Calculated properties

| formula | case | method | remark | result |
|---|---|---|---|---|
| free-standing cubic (P4̄3m) ZrO₂(111) slab with 5 cation layers | -4.5% biaxial in-plane strain, bare slab, symmetry-preserving | r2SCAN+rVV10 | not checked against measurements; keeps its phase only while its symmetry is held | mean bond length of O bound to 3 cations (at the polarization's negative face) 2.17 Å; mean Bader charge of O bound to 3 cations (at the polarization's negative face) -1.34 e; mean bond length of O bound to 4 cations (at the polarization's negative face) 2.21 Å; mean Bader charge of O bound to 4 cations (at the polarization's negative face) -1.35 e |
| a free-standing (101) film of 6 cation layers cut from rutile (P42/mnm) GeO2 | 2×1 cell, with 6 H2O taken up on each face per 46 Å² cell | r2SCAN+rVV10 | not checked against measurements | mean bond length of O bound to 3 cations (at the surface) 1.88 Å; mean Bader charge of O bound to 3 cations (at the surface) -1.31 e; mean bond length of OH bound to 1 cation (at the surface) 1.86 Å; mean Bader charge of OH bound to 1 cation (at the surface) -0.64 e; mean bond length of OH bound to 2 cations (at the surface) 1.89 Å; mean Bader charge of OH bound to 2 cations (at the surface) -0.64 e |
| unsupported w-GaN(0001) film (P6_3mc, 10 cation layers) | 2×2 slab, positive and negative faces covered with OH⁻ and H⁺, respectively, at 3 per 35 Å² each | r2SCAN+rVV10 | not checked against measurements | mean bond length of O bound to 3 cations (at the polarization's positive face) 1.99 Å; mean Bader charge of O bound to 3 cations (at the polarization's positive face) -1.30 e; mean bond length of O bound to 4 cations (at the polarization's positive face) 2.06 Å; mean Bader charge of O bound to 4 cations (at the polarization's positive face) -1.32 e |